{"compound": "fluorinated α-phase Al2O3(0001) with 15.3 F per square nanometre", "system": "ligand transfer F* + SiFCl3 → Cl* + SiF2Cl2, which hands Cl to a top Al atom (originally bonded to 3 O and 3 F), 1.37 nm² surface cell", "method": "HSE06-D3(BJ)//r2SCAN+rVV10", "remark": "r2SCAN+rVV10 missed its lab check on barriers; a surface atom is also pulled from its site", "activation energy from the adsorbed state [eV]": 3.24, "ΔE_TS (relative to the separated reactants) [eV]": 2.85, "energy barrier of the back reaction from the adsorbed products [eV]": 1.04, "overall energy barrier, desorption included (largest energy rise from any state to any later state) [eV]": 3.24}
{"compound": "amorphous indium zinc oxide with an atomic In:Zn ratio of 2:1", "system": "O atom (bonded to 2 In and 1 Zn at 1.90 to 2.07 Å), non-defective cell, melt-quench realization 5", "method": "r2SCAN with semicore states", "remark": "such values missed their lab check; a learned potential made the glass", "electric quadrupole coupling constant C_Q of the O-17 nucleus [MHz]": 5.67}
{"compound": "CH3NCHC(CH2)OH adsorbed on Ni/Si-terminated NiSi(010) (axes b < a < c)", "method": "detailed balance with unit sticking on optB88-vdW//rev-vdW-DF2", "remark": "the same calculation in rev-vdW-DF2 missed its lab check on binding energies", "common logarithm of the desorption rate coefficient k_des in s⁻¹ at 200 °C": -8.9, "common logarithm of the desorption rate coefficient k_des in s⁻¹ at 300 °C": -4.0, "common logarithm of the desorption rate coefficient k_des in s⁻¹ at 400 °C": -0.6}
{"compound": "bare θ-TaN(0001), ending in Ta", "system": "ordered monolayer of the phosphonic acid C18H39O3P (R-PO(OH)2 → RPO3H* + ½ H2, R = octadecyl), coverage 4.48 molecules nm⁻², 1 per surface cell", "method": "optB88-vdW on rev-vdW-DF2 geometries", "remark": "not checked against measurements; the uncoated surface has a lower, rebuilt form", "reaction energy per molecule relative to the uncoated surface and gas-phase molecules (negative = favorable) [eV]": -5.31}
{"compound": "Pd2Al3", "space_group": "P-3m1, #164", "system": "isolated [2-1-10] wire in vacuum, 1.2 nm in diameter,, 30 atoms per unit cell, composition Al18Pd12", "method": "r2SCAN meta-GGA", "remark": "not checked against measurements", "excess energy with respect to bulk at 0 K [eV per atom]": 0.621, "excess energy normalized by the nominal surface area at 0 K [J/m^2]": 1.88}
{"compound": "amorphous In-Ga-Zn oxide (In:Ga:Zn = 5:1:6)", "system": "In atom (bonded to 6 O at 2.09 to 2.40 Å), defect-free, quenched sample 7", "method": "LAK on r2SCAN geometries", "remark": "such values missed their lab check, which had only other elements; a learned potential made the glass", "¹¹⁵In NMR quadrupolar coupling parameter C_Q [MHz]": -111}
{"compound": "ordered Hf0.5Zr0.5O2", "space_group": "Pc, #7", "system": "O self-interstitial, total magnetization (μB): 0 for q = +2, 1 for q = +1, metastable minimum for q = +1", "method": "HISS", "remark": "one charge is never the lowest (negative U)", "offset ΔQ of the potential energy curve minima for charge states +2 and +1 [amu^½ Å]": 3.80, "maximum displacement of any atom between the q = +2 and q = +1 geometries [Å]": 0.48}
{"compound": "amorphous indium gallium oxide with an atomic In:Ga ratio of 3:1", "system": "O atom (bonded to 3 In; to 4 In without the defect; 2.40 Å from the defect) at an O vacancy holding one H (charge -1; as H on metal; the missing O was bonded to 4 In; nearest metals In at 1.7 Å, In at 2.3 Å, In at 2.4 Å, In at 2.7 Å and In at 3.2 Å)", "method": "HSE06 on r2SCAN geometries", "remark": "such values missed their lab check; a learned potential made the glass; it may ionize in a larger cell; metals trap two of the electrons, and in HSE06 such forms are almost never as stable as charge +1", "electric quadrupole coupling constant C_Q of the O-17 nucleus [MHz]": 3.91}
{"compound": "interstitial F at the coincidence interface of tetragonal MoSi2(110) with two sheets of graphene", "system": "one solute atom per 0.71 nm², matched at 4:13 surface cells, rotated by 13.9°, graphene strained by 2.1% and 1.8%", "method": "RPBE+D4", "remark": "the same calculation in r2SCAN missed its lab check; an idealized interface, with no sites tried inside the graphene", "change in ideal work of separation per segregant atom, Rice-Wang thermodynamic model, segregant on the MoSi2 fracture surface (negative if embrittling) [eV]": -1.05}
{"compound": "pristine W(110)", "system": "band of the symmetric W-C stretch of C bonded to O, Ru and three W (mixed with the Ru-C stretch of C bonded to O, Ru and three W; one mode per cell) at the reacting site after the step Ru(dmbd)(CO)3 → Ru(dmbd)(CO)2* + CO* (dmbd = 2,3-dimethylbutadiene), cell area 1.1 nm²", "method": "GGA-PBEsol", "remark": "not checked against measurements; the product may have lower forms", "IR intensity per cell with the field normal to the surface [km/mol]": 7.3}
{"compound": "the product complex of the gas-phase abstraction Cu(P(CH3)3)(acac) + O → Cu(CH3C(O)CHC(CH2)O)(P(CH3)3) + OH", "system": "triplet; acac: acetylacetonate", "method": "PBE0-D3(BJ)//ωB97X-D3(BJ)", "remark": "not checked against measurements", "H(298 K) − ΣH(free reactants, 298 K) [kJ mol⁻¹]": -235.0}
{"compound": "bare Ni(111)", "system": "ordered monolayer of the phosphonic acid C7H9O3P (R-PO(OH)2 → RPO3H* + ½ H2, R = benzyl), 4.81 molecules per nm², 2 per cell", "method": "optB88-vdW on rev-vdW-DF2 geometries", "remark": "not checked against measurements", "reaction energy per molecule relative to the uncoated surface and gas-phase molecules (negative = favorable) [eV]": -2.06}
{"compound": "magnesium cluster (n = 2) on a bare ZrN(100) substrate", "system": "most favorable lying-down configuration", "method": "r2SCAN+rVV10", "minimum intra-cluster Mg-Mg bond length [Å]": 3.15, "minimum distance to surface N atoms [Å]": 2.20, "net spin magnetization of the cluster by Hirshfeld partitioning [Bohr magnetons]": 0.0, "adhesion energy relative to the free cluster frozen in its supported geometry (positive = bound) [eV]": 2.93}
{"compound": "amorphous phase of In-Ga-Zn-O with 2:1:1 cation stoichiometry", "system": "O atom (neighbours Ga at 1.83 Å (which has 4 O), Zn at 1.93 Å (5 O), In at 2.25 Å (6 O)), sample 8, generated by quenching, no defect introduced, smeared by 1 eV, energy axis anchored to the peak position measured for ZnO", "method": "r2SCAN with a full core hole", "remark": "such values missed their lab check; a learned potential made the glass", "O K-edge XANES onset energy at σ = 0.25 Mb [eV]": 531.96, "O K-edge XAS centroid (528–548 eV) [eV]": 538.42, "O K-edge NEXAFS peak position (1st of 2) [eV]": 535.0, "energy of the 2nd of 2 maxima in the oxygen K-edge X-ray absorption spectrum [eV]": 542.0}
{"compound": "(-111)-oriented monoclinic ZrO2 after surface hydroxylation (4.5 × 10¹⁴ OH/cm² in bridging sites)", "system": "intact adsorbed SiH2(NHtBu)2, adsorbate coverage of 0.75 per nm²", "method": "r2SCAN on r2SCAN+rVV10 geometries", "remark": "a bond of the surface opens", "change in vacuum level on adsorption (after minus before) [eV]": -0.31}
{"compound": "*CH3CHCH → *CH3CCH + *H over Rh(100)", "method": "r2SCAN+rVV10//rev-vdW-DF2", "remark": "the same calculation in rev-vdW-DF2 missed its lab check", "transition-state energy relative to the adsorbed reactant [eV]": 0.06}
{"compound": "wurtzite GaN", "space_group": "P63mc", "system": "Fe on Ga's site next to Li on Ga's site, charge -1, spin 3, about Cs symmetry, nucleus: Ga with 4 N at 1.94 to 1.95 Å, 3.21 Å from the atom with the most spin, mean of 2 alike", "method": "PBEsol on HSE06 geometries", "remark": "a state with opposed spins is lower; not HSE06's ground state; not a gapped ground state in this method; the isotropic part lacks core polarization", "A_iso(⁶⁹Ga) [MHz]": 9.14, "⁶⁹Ga anisotropic hyperfine parameter b (A∥ = a + 2b) [MHz]": 0.82}
{"compound": "SiO2(101) (α-cristobalite, 4.9 single silanols/nm²)", "system": "band of the Si-O stretch of OH bonded to Si (mixed with the bend of OH bonded to Si; motion of the slab's own bonds; 6 modes per cell) at the reacting site before the step O-H* + Mo(NMe2)4 → O-Mo(NMe2)3* + HNMe2, cell area 1.6 nm²", "method": "GGA-PBEsol", "remark": "not checked against measurements", "IR intensity per cell with the field normal to the surface [km/mol]": 400}
{"compound": "RhF6 + SiCl4 → RhClF5 + SiCl3F (gas-phase ligand exchange)", "method": "r2SCAN-D4//ωB97X-D3(BJ)", "remark": "not checked against measurements", "enthalpy of TS 1 of 2 at 298 K relative to the separated reactants, quartet surface [kJ mol⁻¹]": 22.3}
{"compound": "amorphous indium zinc oxide with an atomic In:Zn ratio of 1:2", "system": "In atom (neighbours O at 2.05, 2.11, 2.13, 2.22 and 2.24 Å; nearest metal Zn at 3.06 Å; 4.64 Å from the defect) at an O vacancy with one H 2.7 Å away (charge 0; as H on metal; the missing O was bonded to 1 In and 3 Zn; the metals nearest to the vacant site are Zn at 1.8 Å, Zn at 1.9 Å, Zn at 1.9 Å, In at 2.6 Å and In at 2.9 Å)", "method": "HSE06 on r2SCAN geometries", "remark": "not checked against measurements; a learned potential made the glass; it may ionize in a larger cell; this method's Ga and In couplings were 30 to 70% too small in two measured radicals; the isotropic part lacks core polarization; this form is never the stable one in HSE06", "isotropic hyperfine constant A_iso of ¹¹⁵In [MHz]": 104, "¹¹⁵In hyperfine interaction along the principal axis of weakest coupling [MHz]": 103, "A_mid(¹¹⁵In) (hyperfine principal value of intermediate magnitude) [MHz]": 104, "strongest principal hyperfine coupling to the indium-115 nucleus [MHz]": 106}
{"compound": "Si₂Ge-back-bonded Ge dangling bond near the interface of SiO2 with strain-free Si0.25Ge0.75(001)", "system": "1.4 Å into the Si0.25Ge0.75 from interface 1, total charge 0, reaction: Ge• + NH3 → Ge-NH2 + H", "method": "r2SCAN meta-GGA", "remark": "one path at one site in one model; the released atom ends up bonded, not free; an end point may not be fully relaxed; the path dips below its start; not checked against measurements", "E_TS − E_IS [eV]": 1.54}
{"compound": "fluorinated monoclinic HfO2(-111), with 18.3 F per nm²", "system": "surface Hf atom (bonded to 3 O and 4 F, and to C of the adsorbate; 2.2 Å below the adsorbate-free surface's top heavy atom) beside intact adsorbed AlMe3, coverage 0.76 per nm²", "method": "HSE06 ΔSCF on r2SCAN+rVV10 geometries", "remark": "its lab check passed, but had no case like this; the surface is metastable, as it has a lower form; partly dissociated, with a bond stretched by over 18%; its calibration, in a metal, may not carry over; at best metastable, as a reacted form is lower; a bond of the surface opens; less sure, as electrons probably drifted into a level that the hole pulls down; less sure for a transition metal in a compound", "Hf 4f7/2 binding energy (referenced to the vacuum level of the adsorbate-free surface, calibrated to one measured line) [eV]": 24.47}
{"compound": "Mo-doped MgZnO2 (Pmc2₁), 12.5% Mo_Mg, 2.6×10²¹ cm⁻³", "system": "ordered alloy, periodic array of neutral dopants, at the undoped r2SCAN lattice, site symmetry 1, no spin-orbit coupling", "method": "r2SCAN meta-GGA", "remark": "not checked against measurements; the host is distorted throughout the cell; another form is close in energy, and other methods may prefer it", "computed average energy above E_V of the second-lowest majority-spin defect band in the gap [eV]": 2.33, "computed lowest energy of the second-lowest majority-spin impurity band in the forbidden gap, measured from the valence-band maximum [eV]": 2.22, "computed top of the second-lowest majority-spin impurity band in the gap above the valence band edge [eV]": 2.40, "electron occupancy of the next-to-lowest majority-spin impurity band in the gap [%]": 100, "Mo character of the second-lowest majority-spin impurity band in the band gap [%]": 60, "projection of the second-lowest majority-spin in-gap impurity band onto the atoms adjacent to Mo [%]": 18}
{"compound": "pristine Ru(0001)", "system": "band of the antisymmetric C-H stretch of CH3 bonded to three Ru (2 modes per cell) at the reacting site after the step SiMe3* → SiMe2* + Me* (earlier: SiMe3(NMe2) dissociates at its bond to NMe2), cell area 1.0 nm²", "method": "r2SCAN+rVV10", "remark": "such values missed their lab check in r2SCAN+rVV10; the product may have lower forms", "intensity-weighted mean harmonic frequency [cm^-1]": 2858, "Morse estimate of the anharmonic vibrational wave number [cm^-1]": 2713, "ω_harm (D in place of H) [cm^-1]": 2109}